Calculated properties

r2SCAN+rVV10 gives C₈H₁₂N₁₂ (P2₁/c) a shortest C–H bond length of 1.09 Å, a smallest nitrogen–nitrogen separation d_min of 1.26 Å and a shortest C–N bond length of 1.29 Å.
r2SCAN meta-GGA predicts that Hf3Au4 (I4/mmm) has an unscreened Drude ħω_p of 3.90 eV, a lowest unscreened intraband plasma energy over electric-field directions of 2.34 eV, a ħω of the lowest plasmon of 11.45 eV, a solar-weighted absorptance of an optically thick sample of 50 %, a VLT (10 nm film) of 24 % and a spectral width of the indefinite-permittivity range of 0.00 eV.
r2SCAN+rVV10 predicts that Bi₄CuRh₃Sr₂ (P-4m2) has a free-carrier plasma frequency of 3.99 eV, a vF,rms of 4.79 ×10⁵ m/s, a ρ0 × λ of 15.8 ×10⁻¹⁶ Ω m², an ωp,min of 2.84 eV, a highest plasma frequency ωp in any direction of 4.45 eV and a resistivity × MFP along the best axis of 12.9 ×10⁻¹⁶ Ω m².
r2SCAN with spin–orbit coupling predicts that RbSrPO4 (P21/m) has a spin splitting of the valence band of 0.00 meV, a spin-splitting parameter α of the valence band of 0.00 eV Å, a SOC-induced conduction-band spin splitting of 0.00 meV and a conduction-band spin-splitting constant α of 0.00 eV Å.
r2SCAN with spin–orbit coupling gives C22H30O4S2Si2 (P-1) a spin splitting of the valence band of 0.00 meV, a spin-splitting parameter α of the valence band of 0.00 eV Å, a SOC-induced conduction-band spin splitting of 0.00 meV and a conduction-band spin-splitting constant α of 0.00 eV Å.
r2SCAN+U shifted to the HSE06 gap gives V₂P₂O₇ (C2/m) a refractive index at 589 nm in a direction 32° from the a axis of 1.74, a refractive index (589 nm, 43° from c) of 1.76 and an index of refraction for b-polarized light (589 nm) of 1.77.
r2SCAN meta-GGA gives Ag₄Se₂S (C2/m) a cell volume per atom of 20.9 Å^3/atom.
r2SCAN meta-GGA predicts that TbDyO2(CN2) (P3m1) has a VB1–VB2 splitting of 0.00 eV.
r2SCAN+rVV10 predicts that C₂₄H₂₈EuLiN₈S₄ (C2) has a saturation magnetic polarisation Js of 0.098 T.
r2SCAN meta-GGA predicts that HP-clinoenstatite magnesium metasilicate has a hole effective mass mh* at 27° from [100] of 1.1 m_0, a m*h,b of 7.2 m_0 and a hole effective mass at 27° from the c* axis of 19 m_0.
r2SCAN+U gives V₂Mn₅Pb₃O₁₆ (P-3m1) a bulk modulus B of 125 GPa.
r2SCAN meta-GGA predicts that La2YInC (P4/mmm) has an avg. Bader charge (La) of 1.35 e, an avg. Bader charge (Y) of 1.54 e, an avg. Bader charge (In) of -2.09 e and an avg. Bader charge (C) of -2.15 e.